[r2SCAN ΔSCF] monoclinic HfO2, F_O-C_O, charge -1, on the O site with 4 Hf at 2.14 to 2.25 Å and the O site with 3 Hf at 2.04 to 2.14 Å, atom: C with 4 Hf at 2.11 to 2.14 Å, 1 F at 2.60 Å and 2 O at 2.68 to 2.73 Å, part of the defect (remark: such values missed their lab check): ΔEB(C 1s) relative to C_i (q = +4) = -12.06 eV, initial-state component of the C 1s XPS chemical shift, referenced to the carbon interstitial in the +4 charge state = -10.58 eV, final-state relaxation contribution to the C 1s BE shift (reference: C interstitial at charge +4) = -1.48 eV
[HSE06 ΔSCF on r2SCAN+rVV10 geometries] Si(100)-(2×1), with one H on each dimer atom, C atom (in C4H13N2Si; bonded to 3 H and N; one of 4 alike) of the adsorbed product of the step Si-H* + SiH(NMe2)3 → Si-SiH(NMe2)2* + HNMe2, coverage 0.85 per nm² (remark: not checked against measurements; the product may have lower forms): C 1s core-level shift relative to C bonded to 3 H and N in gas-phase SiH(NMe2)3 = -1.06 eV
[RPBE ΔSCF on r2SCAN+rVV10 geometries] bare (0001)-oriented ruthenium surface, C atom (in C14H17Ru; bonded to H, 2 C and Ru, and to 2 Ru of the surface) of the adsorbed product of the step Ru(EtCp)2 → C14H17Ru* + H* (Ru(EtCp)2 dissociates at a C-H bond of an ethyl's CH3), coverage 0.99 per nm² (remark: not checked against measurements; the product may have lower forms): shift in carbon 1s binding energy from that of carbon bonded to H, 2 C and Ru in gaseous bis(ethylcyclopentadienyl)ruthenium, 1.43, 1.43 and 2.18 Å from its non-hydrogen neighbors, once the adsorbate-free surface's work function is added = 0.59 eV
[r2SCAN ΔSCF on r2SCAN+rVV10 geometries] a-SiO2 (4.1 OH/nm²), C atom (in a molecule with no bond to the surface; bonded to 2 O and C) of intact adsorbed acetic acid, coverage 0.69 per nm² (remark: not checked against measurements; one small patch, and a learned potential made the glass; the surface is metastable, as it has a lower form): C 1s core-level shift with respect to C bound to 2 O and another C in gaseous AcOH = 0.07 eV, initial-state C 1s binding energy shift with respect to C bound to 2 O and another C in gaseous AcOH = 1.07 eV, C 1s final-state shift vs. C with 2 O and one C as nearest neighbors in AcOH vapor = -1.00 eV
[PBEsol ΔSCF on r2SCAN+rVV10 geometries] bare NiAl(110), C atom (bonded to O and 2 C, and to Ni of the surface; one of 2 alike) of intact adsorbed hexafluoroacetylacetone (enol), coverage 1.08 per nm² (remark: not checked against measurements): core-level C 1s binding-energy shift (relative to C bonded to O and 2 C in gaseous Hhfac, 1.31, 1.36 and 1.52 Å from its heavy neighbours, after adding the adsorbate-free surface's work function) = -3.45 eV
[r2SCAN ΔSCF on r2SCAN+rVV10 geometries] bare amorphous InGaZnO4, C atom (in C9H17N2Zr; bonded to H, 2 C and Zr; one of 5 alike) of reacted ZrCp(NMe2)3 (split into C9H17N2Zr (on O and Zn) and C2H6N (on Ga)), coverage 0.86 per nm² (remark: not checked against measurements; one small patch, and a learned potential made the glass; other products may be lower): core-level C 1s binding-energy shift (relative to C bonded to H, 2 C and Zr in gaseous ZrCp(NMe2)3) = 1.39 eV, initial-state part of the C 1s shift (relative to C bonded to H, 2 C and Zr in gaseous ZrCp(NMe2)3) = 2.18 eV, final-state (screening) part of the C 1s shift (relative to C bonded to H, 2 C and Zr in gaseous ZrCp(NMe2)3) = -0.79 eV
[RPBE ΔSCF on r2SCAN+rVV10 geometries] pristine RuAl (110) facet, C atom (bonded to 3 H and Al, and to Ru of the surface) of intact adsorbed AlMe2Cl, coverage 1.00 per nm² (remark: not checked against measurements; at best metastable, as a reacted form is lower): C 1s core-electron binding energy shift (ΔCEBE) relative to C attached to 3 H and Al in an isolated (CH3)2AlCl molecule, once the adsorbate-free surface's work function is added = -1.50 eV
[r2SCAN ΔSCF on r2SCAN+rVV10 geometries] pristine (001) facet of C54-type TiSi2, C atom (in C4F3; bonded to F and C, and to Si of the surface) of reacted hexafluorobutadiene (split into C4F3 (on Si and Ti) and 3 × F (on Ti)), coverage 0.64 per nm² (remark: not checked against measurements; the thin slab distorts; the surface is metastable, as it has a lower form; other products may be lower): work-function-corrected C 1s BE shift (adsorbate-free surface Φ added) relative to C bonded to 2 F and C in gas-phase C4F6 = -7.23 eV, initial-state C 1s CLS vs C bonded to 2 F and C in C4F6(g), with the adsorbate-free surface work function Φ added = -3.64 eV, final-state effect on the carbon 1s core-level shift from carbon bonded to 2 F and another C in an isolated C4F6 molecule after vacuum-level alignment with the adsorbate-free surface's work function = -3.59 eV
[r2SCAN ΔSCF on HSE06 geometries] SiO2/4H-SiC stack with (0001) and (000-1) interfaces, C atom (bonded to 4 Si at 1.86 to 1.90 Å; 3.1 Å from the defect's centre; 6.4 Å into the 4H-SiC from the interface at the Si face (0001) of 4H-SiC) at Si on C's site (charge 0; 6.4 Å into the 4H-SiC from the interface at the Si face (0001) of 4H-SiC) in a stack (remark: atoms' shifts narrowly missed their lab check; one small model of the interface): C 1s binding energy shift with respect to the average in the interior of defect-free 4H-SiC = -0.03 eV
[RPBE ΔSCF on r2SCAN+rVV10 geometries] bare Rh(111), C atom (in C4H12N2Si; bonded to 3 H and N; one of 4 alike) of reacted SiH2(NMe2)2 (split into C4H12N2Si (on Rh) and 2 × H (on Rh)), coverage 1.01 per nm² (remark: not checked against measurements; other products may be lower; the hole is probably overscreened in this small cell; a charge-transfer final state, so the main line may lie higher): core-level C 1s binding-energy shift (relative to C bonded to 3 H and N in gaseous SiH2(NMe2)2, after adding the adsorbate-free surface's work function) = -0.06 eV
[RPBE ΔSCF on r2SCAN+rVV10 geometries] bare (110)-oriented molybdenum surface, C atom (bonded to 2 C and F, and to 2 Mo of the surface) of intact adsorbed hexafluorobutadiene, coverage 0.89 per nm² (remark: not checked against measurements; at best metastable, as a reacted form is lower): core-level C 1s binding-energy shift (relative to C bonded to 2 C and F in gaseous C4F6, after adding the adsorbate-free surface's work function) = -3.55 eV
[RPBE ΔSCF on r2SCAN+rVV10 geometries] bare (111)-oriented iridium surface, C atom (in CH3; bonded to 3 H, and to Ir of the surface) of reacted ZnMe2 (split into CH3Zn (on Ir) and CH3 (on Ir)), coverage 0.98 per nm² (remark: not checked against measurements; other products may be lower): core-level C 1s binding-energy shift (relative to C bonded to 3 H and Zn in gaseous ZnMe2, after adding the adsorbate-free surface's work function) = -1.50 eV
[r2SCAN ΔSCF] 4H-SiC (P63mc), F_i-P_Si, 4H polytype, charge 0, on the Si site with 4 C at 1.88 to 1.89 Å, atom: C with 1 P at 1.85 Å, 3 Si at 1.87 to 1.98 Å and 1 F at 2.24 Å, 1.8 Å from the defect (remark: such values missed their lab check): C 1s binding energy shift with respect to the corresponding site in the pristine bulk = 0.54 eV, C 1s XPS chemical shift vs. the mean of all carbon sites in the defect-free crystal = 0.51 eV, initial-state C 1s binding-energy shift with respect to the corresponding site in the pristine crystal = 0.65 eV, ΔEB(C 1s) due to final-state effects (vs. the same site in the pristine host) = -0.11 eV
[RPBE ΔSCF on r2SCAN+rVV10 geometries] bare NiSi(010), in the setting Pnma, whose b is the shortest axis, C atom (bonded to H and 2 C, and to Ni of the surface) of intact adsorbed hexafluoroacetylacetone (enol), coverage 0.89 per nm² (remark: not checked against measurements; the thin slab distorts; the surface is metastable, as it has a lower form): core-level C 1s binding-energy shift (relative to C bonded to H and 2 C in gaseous Hhfac, after adding the adsorbate-free surface's work function) = -2.37 eV
[r2SCAN ΔSCF on r2SCAN+rVV10 geometries] H-terminated Si0.5Ge0.5(100)-(2×1) (one H per dimer atom), C atom (bonded to H, C and N; one of 2 alike) of intact adsorbed 1,3-dimethylimidazol-2-ylidene, coverage 0.82 per nm² (remark: not checked against measurements; one random arrangement of the alloy; at best metastable, as a reacted form is lower; a bond of the surface opens; less sure, as electrons probably drifted into a level that the hole pulls down): core-level C 1s binding-energy shift (relative to C bonded to H, C and N in gaseous IMe) = 0.77 eV, final-state (screening) part of the C 1s shift (relative to C bonded to H, C and N in gaseous IMe) = -1.60 eV
[PBEsol ΔSCF on r2SCAN geometries] cubic diamond (C), H_i-C_i, charge +1, atom: C with 1 H at 1.01 Å and 3 C at 1.30 to 1.45 Å, part of the defect (remark: such values missed their lab check; it made C-H's shift too negative): binding-energy shift of the C 1s photoemission peak from its position in the defect-free material = -0.85 eV
[r2SCAN ΔSCF] monoclinic Ga2O3, C_O center, charge 0, on the O site with 3 Ga at 1.84 to 1.94 Å, atom: C with 1 O at 1.62 Å and 3 Ga at 1.94 to 1.97 Å, part of the defect (remark: such values missed their lab check; less sure, as charge may have moved towards the hole): ΔEB(C 1s) relative to C_i (q = +4) = -8.28 eV, final-state relaxation contribution to the C 1s BE shift (reference: C interstitial at charge +4) = -0.89 eV
[RPBE ΔSCF on r2SCAN+rVV10 geometries] bare (111)-oriented copper surface, C atom (in C6H16NSi; bonded to 3 H and C; one of 4 alike) of reacted SiH3(NiPr2) (split into C6H16NSi (on Cu) and H (on Cu)), coverage 1.14 per nm² (remark: not checked against measurements; other products may be lower; the hole is probably overscreened in this small cell; a charge-transfer final state, so the main line may lie higher): work-function-corrected C 1s BE shift (adsorbate-free surface Φ added) relative to C bonded to 3 H and C in gas-phase SiH3(NiPr2) = -0.34 eV
[r2SCAN ΔSCF on r2SCAN+rVV10 geometries] bare W(110), C atom (bonded to H, N and C, and to W of the surface; one of 2 alike) of intact adsorbed pyrrole, coverage 0.88 per nm² (remark: not checked against measurements): core-level C 1s binding-energy shift (relative to C bonded to H, N and C in gaseous pyrrole, after adding the adsorbate-free surface's work function) = -1.07 eV, initial-state part of the C 1s shift (relative to C bonded to H, N and C in gaseous pyrrole, after adding the adsorbate-free surface's work function) = 1.97 eV, final-state (screening) part of the C 1s shift (relative to C bonded to H, N and C in gaseous pyrrole, after adding the adsorbate-free surface's work function) = -3.04 eV
[r2SCAN ΔSCF on r2SCAN+rVV10 geometries] clean (0001) face of Al2O3 in the alpha phase, C atom (bonded to 3 H and C; one of 8 alike) of intact adsorbed Ti(OiPr)4, coverage 0.73 per nm² (remark: not checked against measurements): core-level C 1s binding-energy shift (relative to C bonded to 3 H and C in gaseous Ti(OiPr)4) = -0.14 eV, initial-state part of the C 1s shift (relative to C bonded to 3 H and C in gaseous Ti(OiPr)4) = 0.66 eV, final-state (screening) part of the C 1s shift (relative to C bonded to 3 H and C in gaseous Ti(OiPr)4) = -0.80 eV
[HSE06 ΔSCF on r2SCAN+rVV10 geometries] hydroxylated (111) surface of bixbyite-type Y2O3 with a bridging OH coverage of 3.1 nm⁻², C atom (in C6H6N; bonded to H and 2 C, and to Y of the surface; one of 2 alike) of the adsorbed product of the step OH* + aniline → NHPh* + H2O, coverage 0.52 per nm² (remark: not checked against measurements; the product may have lower forms): core-level C 1s binding-energy shift (relative to C bonded to H and 2 C in gaseous aniline, 1.39 and 1.40 Å from its heavy neighbours) = -1.54 eV
[PBEsol ΔSCF on r2SCAN geometries] HfZrO4 (Pc), C on O's site next to F on O's site, polar orthorhombic phase, Hf and Zr in alternate (001) planes, charge -3, on the O site with 2 Hf at 2.12 to 2.24 Å and 2 Zr at 2.15 to 2.26 Å and the O site with 2 Hf at 2.04 to 2.13 Å and 1 Zr at 2.17 Å, atom: C with 2 Hf at 2.10 to 2.11 Å, 2 Zr at 2.11 to 2.13 Å and 3 O at 2.66 to 2.72 Å, part of the defect (remark: such values missed their lab check): C 1s XPS chemical shift vs. C on the O site (q = -2) = -0.02 eV
[r2SCAN ΔSCF on r2SCAN+rVV10 geometries] NH2/NH-terminated a-Si3N4 (4.3 NH2 nm⁻², 4.3 NH nm⁻²), C atom (in CO; bonded to O, and to N and Si of the surface) of reacted CO (inserted into a surface Si-N bond), coverage 0.86 per nm² (remark: not checked against measurements; one small patch, and a learned potential made the glass; the surface is metastable, as it has a lower form; other products may be lower; less sure, as electrons probably drifted into a level that the hole pulls down): ΔBE(C 1s) vs. C bonded to O in CO(g) = -5.80 eV, final-state effect on the C 1s core-electron binding energy shift from C bonded to O in gaseous CO = -4.05 eV
[HSE06 ΔSCF on r2SCAN geometries] monoclinic ZrO2, C_O-C_O, charge -2, on the O site with 4 Zr at 2.15 to 2.27 Å and the O site with 3 Zr at 2.05 to 2.16 Å, atom: C with 1 C at 1.52 Å and 4 Zr at 2.14 to 2.73 Å, part of the defect (remark: such values missed their lab check): ΔEB(C 1s) relative to C_i (q = +4) = -10.98 eV